Within DFT-PBEsol, Cd$_{4}$Sn$_{3}$Pb (#121) is found to have a cell volume per atom of 25.7 A^3/atom.
Within PET-OMAD-S (machine-learned potential), In2NAs (P-4m2) (on the lattice of In2NP) is found to have an elastic stiffness constant C$_{44}$ of 26.27 GPa, a ν$_{VRH}$ of 0.374, a longitudinal wave velocity of the polycrystalline aggregate of 4.697 km s⁻¹, a shear sound speed (polycrystalline) of 2.108 km s⁻¹ and a Debye temperature (elastic) of 260.6 K.
TiMoAl$_{2}$ (#47) was studied in DFT-PBEsol (remark: without LO-TO splitting), where its highest optical phonon frequency at Γ equals 360 1/cm.
A sheet of Bi2Se2Te (+1.6% biaxial strain in its plane) was studied in DFT (LDA), where its E$_{strained}$ − E$_{unstrained}$ equals 3.664 meV per atom and its average in-plane stress (tensile positive) equals 1.216 N/m.
MnFe$_{2}$PdB$_{2}$ (#35) was studied in SevenNet-l3i5 (machine-learned potential), where its ΔE$_{f}$ equals -0.24 eV atom⁻¹.
Within SCAN, LiLaPbP$_{2}$ (#47) is found to have an average DOS within approximately ±0.2 eV of the Fermi level of 0.268 states/eV per atom.
Ga4Te2SeS (P3m1) (P3m1 order with 0% unlike pairs) was studied in HSEsol (remark: doubtful: it includes the strain energy of another functional's geometry), where its energy difference ΔE with respect to the P3m1 arrangement having 25% dissimilar-atom pairs equals -0.013 meV per atom.
Within DFT-PBE, B2 TiRu (#221) (at 4.5 gigapascals) is found to have an average DOS within approximately ±0.2 eV of the Fermi level of 0.257 states/eV per atom and an avg. Fermi velocity v$_{F}$ of 7.242 10⁵ m/s.